In experiments on CaSc2O4 (Pnma), the density is 3.89 g/cm³.
Task: estimate the r²SCAN result for CaSc2O4 (Fd-3m).
Answer: shear modulus 51.8 GPa, elastic modulus 139 GPa, Poisson's ratio ν 0.34, density 3.46 g/cm³, K 145 GPa and universal elastic anisotropy index 1.3

Q: What does r²SCAN give for Y5NiZn4 (P4/mmm)?
A: The shear modulus is 35.7 GPa, the elastic modulus is 91.3 GPa, the Poisson's ratio ν is 0.28, the density is 5.80 g/cm³, the K is 69.1 GPa and the universal elastic anisotropy index is 0.18.

Q: What does r2SCAN+rVV10 give for stannite CdAg2GeSe4 (No. 121)?
A: The shear modulus is 12.1 GPa, the elastic modulus is 33.8 GPa, the Poisson's ratio ν is 0.40, the density is 5.72 g/cm³, the K is 55.4 GPa and the universal elastic anisotropy index is 0.70.

Q: What does r²SCAN give for Y2VIr4Si3 (P-4m2)?
A: The shear modulus is 71.1 GPa, the elastic modulus is 190 GPa, the Poisson's ratio ν is 0.33, the density is 10.7 g/cm³, the K is 189 GPa and the universal elastic anisotropy index is 0.17.

Task: estimate the r2SCAN+rVV10 result for YAgP2Se6 (P-31c).
Answer: shear modulus 13.6 GPa, elastic modulus 34.8 GPa, Poisson's ratio ν 0.28, density 4.77 g/cm³, K 23.0 GPa and universal elastic anisotropy index 1.3

As measured, ThSiO4 (P21/c) has a density of 7.2 g/cm³ (β, monazite type (huttonite), synthetic, from α-ThSiO4 at 1400 C).
Q: What does r²SCAN give for ThSiO4 (P21/c)?
A: The shear modulus is 71.5 GPa, the elastic modulus is 187 GPa, the Poisson's ratio ν is 0.31, the density is 7.21 g/cm³, the K is 163 GPa and the universal elastic anisotropy index is 0.44.

Task: estimate the r²SCAN result for intermetallic Ca3Pt3Al (No. 63).
Answer: shear modulus 31.9 GPa, elastic modulus 84.1 GPa, Poisson's ratio ν 0.32, density 7.93 g/cm³, K 76.2 GPa and universal elastic anisotropy index 0.22

Task: estimate the r²SCAN result for intermetallic Ru2ZrGa (No. 225).
Answer: shear modulus 78.6 GPa, elastic modulus 209 GPa, Poisson's ratio ν 0.33, density 9.83 g/cm³, K 205 GPa and universal elastic anisotropy index 0.01